2H-SiC (P63mc) by optB88-vdW (remark: doubtful: it includes the strain energy of another functional's geometry) => relative total energy (R3m phase taken as zero) 6.08 meV per atom